DFT results

- polar Pca2₁ phase of HfO<sub>2</sub> with 12.5 cat.% Ti, (001) film with ε<sub>xx</sub> = ε<sub>yy</sub> = -2% in the film plane, one quasirandom Hf<sub>28</sub>Ti<sub>4</sub>O<sub>64</sub> supercell, monodomain, index 1 for the long axis, index 3 for the polarization direction relative to fluorite: r2SCAN meta-GGA (remark: not checked against measurements) d<sub>33</sub>,f along the film normal -1.63 pm/V
- Si vacancy on Ni/Si-terminated δ-Ni2Si(001), bulk-terminated, minimum-surface-energy termination: RPBE + transition-state theory with r2SCAN vibrations (remark: the same calculation in r2SCAN missed its lab check on pure metals' adatoms; its lowest form is Si vacancy plus Ni vacancy plus Ni adatom; a lower form of the defect may exist; may not be converged with the cell's size; this ideal face wouldn't be stable in equilibrium) log10 D of the defect itself, not weighted by its concentration, in cm²/s at 300 °C along [010] -9.1
- clean bixbyite Y<sub>2</sub>O<sub>3</sub>(111), reaction Y* + 3 HCl(g) + pyridine(g) → Y vacancy holding 3 H + YCl3(py)(g) (py = pyridine) at a top Y atom (originally bonded to 5 O), 1.94 nm² surface cell: HSE06-D3(BJ)//r2SCAN+rVV10 (remark: not checked against measurements) ΔE<sub>overall</sub> per atom removed -1.84 eV
- pseudomorphic Si<sub>0.75</sub>Ge<sub>0.25</sub>(001)-2×1 on the Si lattice (−1.0% strain), with co-adsorbed H on sites surrounding the reaction site, reaction SiH2Cl2(g) → SiH2Cl* + Cl* (dissociative adsorption) at the two atoms of one dimer (bare Si and bare Si), 2.36 nm² surface cell: transition-state theory on ωB97M-V//r2SCAN+rVV10 (remark: r2SCAN+rVV10 missed its lab check on barriers; one random arrangement of the alloy) log10(rate/s⁻¹) per free site from the gas at 1 Torr, 400 °C 3.7, log10(rate/s⁻¹) per free site from the gas at 1 Torr, 600 °C 3.2, log10(rate/s⁻¹) per free site from the gas at 1 Torr, 800 °C 2.9, log10(rate/s⁻¹) per free site from the gas at 1 Torr, 1000 °C 2.7, log10 of the rate constant in s⁻¹ from the adsorbed state at 400 °C 10.9, log10 of the rate constant in s⁻¹ from the adsorbed state at 600 °C 11.1
- iridium–bismuth neutral-atom pair in isolation, lowest-energy state found, with respect to the isolated atoms: scalar-relativistic PBE0 (remark: not checked against measurements) pair potential V(r) at r = 0.45 Å 8278.8 eV, pair potential V(r) at r = 0.5 Å 5759.4 eV, pair potential V(r) at r = 0.6 Å 3027.0 eV, pair potential V(r) at r = 0.7 Å 1709.6 eV, pair potential V(r) at r = 0.8 Å 1007.0 eV, pair potential V(r) at r = 0.9 Å 614.3 eV
- gas-phase dissociative electron attachment e⁻ + SiMe3(OMe) → SiMe2(OMe) + CH3⁻: ωB97M-V//ωB97X-D3(BJ) (remark: not checked against measurements) thermodynamic threshold (T = 0 K) 4.01 eV
- the asymmetric 35.4° grain boundary (1 -4 1)/(-11 -4 5) (Σ27) in fcc Ir: PBEsol with spin–orbit coupling + Landauer transport (remark: the same calculation in r2SCAN missed its lab check; a form of nearly equal energy has another resistance) area-normalized resistance 0.649 fΩ m², electron reflection coefficient R (mean), (1 -4 1) side incidence 55.8 %, electron reflection coefficient R (mean), (-11 -4 5) side incidence 55.5 %, Landauer–Büttiker conductance per unit area 0.8576 ×10¹⁵ S/m²
- 3-cation-layer unsupported (001) slab of anatase TiO<sub>2</sub> (space group I41/amd), bare surfaces: r2SCAN+rVV10 (remark: not checked against measurements) cation interlayer distance d_1,2, counted from the surface and averaged over the two sides of the slab 2.330 Å
- monolayer SnSe in the SnS structure, at +4% strain along the zigzag axis with the other axis held, uniform polarization reversal at fixed lattice, at the transition state: r2SCAN+rVV10 (remark: not checked against measurements) shortest Sn-Se bond distance (Sn coordination number 5) 2.67 Å, longest Sn–Se bond distance at the 5-coordinate Sn site 3.42 Å
- gaseous GeMe(CF3)⁺, doublet, cation of: methyl(trifluoromethyl)germanium: ωB97X-D3(BJ) energy of zero-point vibrations 1.344 eV
- monoclinic gallium oxide, Ta replacing Ga (Ta<sub>Ga</sub>), ground-state structure at each charge state q: DD-r2SCAN (remark: not checked against measurements) relaxation volume at charge +1, Fermi level at the top of the valence band 6.6 Å3, relaxation volume (charge state +1, electron reservoir at the CBM) 13.8 Å3
- NH<sub>2</sub>/t-MoSi<sub>2</sub>(112) (Si-terminated): RPBE//rev-vdW-DF2 (remark: the same calculation in rev-vdW-DF2 missed its lab check) formation energy ΔE<sub>f</sub> with respect to gaseous NH<sub>3</sub> and H<sub>2</sub> -0.70 eV
- Mo(110) (clean surface), reaction Ru(EtCp)2 → C14H17Ru* + H* (by C-H scission; Ru(EtCp)2 = bis(ethylcyclopentadienyl)ruthenium) at a full inhibitor layer of butanal (bound by butanal → C4H7O* + ½ H2; 5.9 per nm²), 1.54 nm² surface unit cell, gas-phase pressure of 10 Pa: transition-state theory on rev-vdW-DF2//r2SCAN+rVV10 (remark: not checked against measurements; a higher saddle may lie on the way; assumes that the H is carried off; the inhibitors move aside, over an unknown barrier; with estimated vibrations) log10 of the net rate per site in s⁻¹ at 150 °C, for this reaction in the absence of competing ones -30.1, log10 of the net rate per site in s⁻¹ at 250 °C, for this reaction in the absence of competing ones -24.6, log10 of the net rate per site in s⁻¹ at 350 °C, for this reaction in the absence of competing ones -20.9
- amorphous InGaZnO<sub>4</sub> with 6.9 OH/nm², reaction [C4H9S]* + MoO2Cl2 → Cl* + [C4H9S]MoO2Cl at a full inhibitor layer of butanethiol (bound by BuSH + OH* → C4H9S* + H2O; 5.2 per nm²), less one molecule per cell,, 1.16 nm² supercell: HSE06-D3(BJ)//r2SCAN+rVV10 (remark: not checked against measurements; an unconfirmed saddle; one patch of a glass that a learned potential made; the slab has a lower form) apparent barrier (transition state vs. separated reactants) -0.57 eV, activation energy from the adsorbed state 0.22 eV
- slab model of the tetragonal HfO<sub>2</sub> (101) surface (P42/nmc, free-standing, 6 cation layers), bare slab, Gd-doped in the central layers, 2 Hf replaced and 1 O removed per 45 Å² cell, indexed to a 3.6 × 3.6 × 5.2 Å cell: r2SCAN+rVV10 (remark: not checked against measurements; the doped film is only metastable) mean effective coordination number (ECoN) of Gd 7.35, mean Gd bond distance 2.330 Å, average q<sub>Bader</sub>(Gd) 2.12 e, d<sub>min</sub>(Gd–Gd) 3.53 Å, minimum Gd–oxygen vacancy separation 4.06 Å, average change in host bond vectors far from the dopant sites 0.14 Å
- gas-phase ion-pair formation e⁻ + S(OMe)2 → S(OMe)⁻ + OCH3⁺ (rearranged) + e⁻: PBE0-D3(BJ)//ωB97X-D3(BJ) (remark: not checked against measurements) thermodynamic threshold (T = 0 K) 8.37 eV
- amorphous InGaZnO_x (In/Ga/Zn molar ratio 3/1/2), O atom (neighbours Zn at 1.99 Å (which has 5 O), In at 2.06 Å (5 O), In at 2.19 Å (6 O); 2.74 Å from the defect) at interstitial H (charge -1; as H on metal; nearest metals Ga at 1.6 Å, In at 2.2 Å, Zn at 3.2 Å, Zn at 3.3 Å and Zn at 3.3 Å): HSE06 ΔSCF on r2SCAN geometries (remark: not checked against measurements; a learned potential made the glass; usually not the lowest form at this charge; without the cell's charged background, about 0.2 eV higher per unit of positive charge) O 1s chemical shift in binding energy, referenced to the average of all O sites in the defect-free film -0.80 eV
- perovskite-phase SrTiO<sub>3</sub> with Ca occupying 4 of the Sr sites in 8 formula units, one quasi-random cell, stress-free, space group Pmm2, pseudocubic axes a ≤ b ≤ c, single domain at 0 K and fixed strain: r2SCAN+rVV10 with PBEsol's Born charges and ε∞ (remark: this method missed its lab check; the perovskite cell's tilts and polarity may come from its cation order; a very soft mode makes the permittivity uncertain along one axis; the cell is polar, so this may be a frozen ferroelectric's response; omits the quantum motion that keeps real SrTiO3 non-polar) avg. static dielectric constant κ 133, static k-value in the a direction 119, static κ along the b axis 244, ε<sub>c</sub>(0) 37.4
- third intermediate in the aqueous cleavage of the Si-N bond of Si(OH)3-N(SiH3)2 (a cluster model of silicon nitride) by HF with H3PO4, 3 further explicit waters, etchant at 1 mol/L, its parts already together, associative path; at this point: adduct: ωB97M-V/SMD//B3LYP-D4 Wiberg index of the scissile Si–N bond to the leaving group 0.43, IAO atomic charge at the Si centre 1.91 e, q<sub>IAO</sub>(leaving N) -1.09 e, Wiberg bond index (WBI) for the new Si-F bond 0.59
- SiF<sub>4</sub> on the fully Si–CH<sub>3</sub> terminated Si(111) surface, associative (non-dissociative) adsorption at 0.87 nm⁻²: r2SCAN+rVV10 slab deformation energy 0.00 eV, E(adsorbate in adsorbed geometry) − E(relaxed free adsorbate) 0.00 eV, interaction energy of the deformed adsorbate and surface -0.22 eV, nonlocal vdW term of the adsorption energy -0.13 eV, zero-point energy change upon adsorption (ΔZPE) 0.01 eV, highest normal-mode wavenumber of the adsorbate in the harmonic approximation 1021 cm^-1
- single W adatom on 1 ML pseudomorphic Au/Ru(0001): RPBE (remark: not checked against measurements; a lower route may have been missed; a lower site may have been missed; the adatom is metastable, as it's lower once it enters or rearranges the surface; functionals disagree on its spin; the added element's arrangement is assumed) lowest hopping diffusion barrier 0.473 eV
- L12 scandium trialuminide in #221, Rh replacing Sc (Rh<sub>Sc</sub>): RPBE (remark: not checked against measurements) V<sub>rel</sub> -3.3 Å3, min. slope of formation energy vs. (001) in-plane biaxial tensile strain across orientational variants of the defect 3 meV/%, largest (most positive or least negative) strain derivative of the formation energy among defect orientations, (001) biaxial tension 75 meV/%, lowest slope of formation energy vs. tensile strain among defect orientations, uniaxial stress along [100] -29 meV/%, rate of change of the formation energy with uniaxial-stress tensile strain along [100], highest value over orientations 31 meV/%
- model SiOCH: methylated a-SiO<sub>2</sub>, 2.8 Si-CH<sub>3</sub> nm⁻², 1.4 OH nm⁻², reaction O-H* + Si2Cl6 → O-Si(SiCl3)Cl2* + HCl, 1.45 nm² supercell: HSE06-D3(BJ)//r2SCAN+rVV10 (remark: r2SCAN+rVV10 missed its lab check on barriers; one patch of a glass that a learned potential made; the slab may have a lower form) activation energy from the adsorbed state 0.90 eV, apparent barrier (transition state vs. separated reactants) 0.19 eV
- MAX-phase V<sub>2</sub>GaC: RPBE + Boltzmann transport (remark: the same calculation in r2SCAN missed its lab check) phonon-limited electron mean free path at 295 K along the a axis, calculated as ρλ divided by the phonon-limited resistivity 5.99 nm, EMFP at 295 K, ∥ c (ρλ product / phonon-limited resistivity) 4.98 nm, current-weighted average electronic mean free path in the a direction at 295 K 6.49 nm, current-weighted electron MFP along c at 295 K 5.38 nm
- Zr(NMe2)4 adsorbed on bare W(110), associative (non-dissociative) adsorption at 0.88 nm⁻²: rev-vdW-DF2 (remark: at best metastable, as a reacted form is lower in r2SCAN+rVV10) shortest bond from adsorbate N to surface W 2.28 Å
- OSG network (SiCOH) of composition Si<sub>22</sub>C<sub>22</sub>O<sub>33</sub>H<sub>66</sub> with as many CH3 groups as silicon atoms, reaction Si-CH3 + NH3 → Si-NH2 + CH4 of one molecule with one Si-CH3 bond, after reaction at a single typical site (originally: bond length 1.83 Å, attacked Si with 3 O and 1 C neighbors, departing C with 3 H and 1 Si at 110°, 111° and 111° to the bond): r2SCAN+rVV10 (remark: the glass is a bond-switching model; the molecule splits at another bond first) distance between the attacked Si and the N of the molecule 1.69 Å
- a regular Hf-O bond near the interface of amorphous HfO2 on amorphous SiO2, 2.1 Å into the amorphous HfO2 from interface 1, total charge 0, reaction: among the atoms of Hf-O + H2O, a step that breaks Hf-O, Hf-O, Hf-O and O-H and forms Hf-O, Hf-O, Hf-O, Hf-O, Hf-O and O-H: r2SCAN meta-GGA (remark: one path at one site in one model; not checked against measurements) reaction energy (negative = exothermic) 1.46 eV
- amorphous InGaZnO_x (In/Ga/Zn molar ratio 2/1/3), In atom (bonded to 5 O; 3.67 Å from the defect) at an O vacancy holding one H (charge +1; as H on metal; the missing O was bonded to 1 In, 1 Ga and 2 Zn; nearest metals Ga at 1.8 Å, Zn at 2.0 Å, Zn at 2.4 Å, In at 2.6 Å and Zn at 3.5 Å): HSE06 on r2SCAN geometries (remark: such values missed their lab check, which had only other elements; a learned potential made the glass) ¹¹⁵In quadrupolar coupling constant C_Q 389 MHz
- amorphous In-Ga oxide (In:Ga = 3:1), O atom (bonded to 3 Ga; 3.07 Å from the defect) at an O vacancy holding two H (charge +2; as one H on metal and a hydroxyl; the missing O was bonded to 1 In and 2 Ga; nearest metals In at 1.8 Å, Ga at 1.8 Å, Ga at 2.7 Å, Ga at 2.9 Å and Ga at 3.5 Å): HSE06 on r2SCAN geometries (remark: such values missed their lab check; a learned potential made the glass) oxygen-17 quadrupolar coupling C_Q 7.24 MHz
- amorphous InGaZnO_x (In/Ga/Zn molar ratio 1/1/4), O atom (neighbours In at 2.15 Å (which has 6 O), In at 2.19 Å (6 O), In at 2.36 Å (6 O), Zn at 2.39 Å (5 O)), defect-free, melt-quenched sample 4: HSE06 ΔSCF on r2SCAN geometries (remark: not checked against measurements; a learned potential made the glass) O 1s chemical shift in binding energy, referenced to the average of all O sites in the defect-free film -0.17 eV
- α-AlF<sub>3</sub>(01-12), five-coordinated site, ligand transfer F* + SnCl4 → Cl* + SnFCl3, which hands Cl to a top Al atom (originally bonded to 5 F), 1.92 nm² surface cell: HSE06-D3(BJ)//r2SCAN+rVV10 (remark: not checked against measurements) binding energy of the reactant on the surface before reaction (negative if bound) -1.29 eV
- surface reaction CH<sub>3</sub>CH<sub>2</sub>OH_ads → CH<sub>2</sub>CH<sub>2</sub>OH_ads + H_ads on single-crystal Co(0001): optB88-vdW//rev-vdW-DF2 (remark: the same calculation in rev-vdW-DF2 missed its lab check) E<sub>TS</sub> − E<sub>IS</sub>, with the adsorbed reactant as initial state 0.93 eV, transition-state level on the energy profile, with the gas-phase reactant as zero 0.23 eV